Simulation summary

Within HSE06, an O atom (bonded to 2 Si at 1.61 to 1.62 Å with an angle of 157°; 4.7 Å into the amorphous SiO2 from the interface) in a stack of SiO2 on Si(001) (model 3) (remark: one small model of the interface) is found to have a ground-state IAO charge of O of -0.92 e.

the gas-phase dissociative electron attachment e⁻ + Nb(O)Me → NbMe + O⁻ was studied in PBE0-D3(BJ)//ωB97X-D3(BJ) (remark: not checked against measurements), where its thermodynamic threshold energy at 0 K equals 5.98 eV.

an O vacancy with added N near the interface of orthorhombic Hf0.5Zr0.5O2(100) on amorphous SiO2 (in orthorhombic Hf₀.₅Zr₀.₅O₂, 0.3 Å from interface 1) was studied in HSE06 (remark: one site in one model; not checked against measurements), where its passivation reaction energy (negative if exothermic) exchanging atoms with N2 molecules (Fermi level at mid-gap of orthorhombic Hf0.5Zr0.5O2) equals 1.30 eV and its passivation reaction energy (negative if exothermic) from NH3, releasing 3/2 H2 (Fermi level at mid-gap of orthorhombic Hf0.5Zr0.5O2) equals 2.41 eV.

Within r²SCAN-D4//rev-vdW-DF2, solid Ag(C10H10F7O2)(PEt3) (C10H10F7O2 has SMILES CC(C)(C)C(=O)C=C([O-])C(F)(F)C(F)(F)C(F)(F)F) (molecular crystal, space group Pbcn, 8 formula units per primitive cell) (remark: the same calculation in rev-vdW-DF2 missed its lab check on differences between like compounds) is found to have a sublimation energy excluding zero-point and thermal contributions of 135.7 kJ/mol, a latent heat of sublimation at 298 K of 132.1 kJ/mol and a D4 London dispersion contribution to the sublimation energy (no vibrations) of 78.7 kJ/mol.

MeOH adsorbed on fluorinated monoclinic ZrO2(-111), with 18.0 F per nm² (coverage 0.75 per nm², intact) was studied in rev-vdW-DF2//r²SCAN+rVV10 (remark: not checked against measurements; the surface is metastable, as it has a lower form; a bond of the surface opens), where its adsorption energy E_ads (negative = exothermic) equals -1.12 eV.

Within PBEsol, chlorine at an interstitial site (Clᵢ) in pentamolybdenum trisilicide (Mo₅Si₃) (I4/mcm, no. 140) (remark: not checked against measurements; a host atom left its site as it relaxed) is found to have a relative formation energy of Cl (most stable site = 0) under extreme Mo-rich conditions, at which a native defect forms at no energy cost of 3.49 eV, a relative formation energy of Cl (most stable site = 0) under extreme Si-rich conditions, at which a native defect forms at no energy cost of 3.35 eV and a relative formation energy of Cl (most stable site = 0) at chemical potentials midway between the two limits of 2.84 eV.

gaseous AlPh (name: phenylaluminium) was studied in ωB97M-V//ωB97X-D3(BJ) (remark: not checked against measurements), where its EA (adiabatic) equals 0.14 eV.

rocksalt GaN co-doped with 4.17% Be on the cation sublattice and 4.17% O on the anion sublattice (zero external stress, random alloy modelled by one Ga₄₆Be₂N₄₆O₂ SQS) was studied in HSE06 on r²SCAN+rVV10 geometries (remark: the same calculation in r2SCAN+rVV10 missed its lab check), where its energy difference from the wurtzite phase, E − E_wurtzite equals 921.2 meV per formula unit.